First-principles data

Calculations on Ba2MnP2O8 (C2/m, monoclinic) (-0.8% biaxial strain in the (001) plane) with HISS yield a mean electron mass of 0.83 m_e. Calculations on Sr2TiPbO6 (R-3) with DFT (r2SCAN) yield a mean electron mass of 0.46 m_e. Calculations on Mg6Te5Se (C2/m) with GLLB-SC (remark: doubtful) yield a mean electron mass of 0.27 m_e. Calculations on C10H10F6IN2P (C2/m, monoclinic) (-1.5% biaxial strain in the (100) plane, other dimensions held) with rVV10 (remark: doubtful) yield a mean electron mass of 2.43 m_e. Calculations on K4ThO4 (C2/m, monoclinic) with hybrid DFT (HSE06) yield a mean electron mass of 0.74 m_e. Calculations on WMoSSe3 (P2_1/m, monoclinic) with vdW-DF2 yield a mean electron mass of 0.77 m_e. With DFT (PBEsol), we obtain for In2AlBP4 (Amm2) (remark: doubtful: the gap is so narrow that the bands may be inverted) a mean electron mass of 0.11 m_e. As measured, unstrained AlAs (F-43m) has an electron mass of 0.71 m_e (low temperature). With DFT (PBEsol), we obtain for WZ aluminum arsenide (-2% uniaxial strain along [0001]) (remark: doubtful) a mean electron mass of 0.18 m_e. Calculations on Sn6H12N3OP (R3m, rhombohedral) with rVV10 yield a mean electron mass of 0.97 m_e. With DFT (LDA), we obtain for C20H17ClN2O4 (P1) (remark: doubtful) a mean electron mass of 5.96 m_e. Calculations on Cd6S2SeTe3 (Cm, monoclinic) (-2% biaxial strain in the (001) plane) with DFT (PBEsol) (remark: doubtful: the gap is so narrow that the bands may be inverted) yield a mean electron mass of 0.05 m_e. With DFT (LDA), we obtain for In4SnTe4 (Pa-3, cubic) a mean electron mass of 0.08 m_e. Calculations on oxammite (C2H10N2O5) (at 4 GPa) with HSE06+D3(BJ) yield a mean electron mass of 1.53 m_e. With hybrid DFT (HSE06), we obtain for Cs3MoO3F3 (R3, rhombohedral) a mean electron mass of 2.71 m_e. Calculations on zinc-blende beryllium selenide (F-43m, cubic) (-3% biaxial strain in the (111) plane, other dimensions held) with DFT (PBEsol) yield a mean electron mass of 0.33 m_e. Calculations on Ag3NbS3Se (R3m) with DFT (r2SCAN) yield a mean electron mass of 1.33 m_e.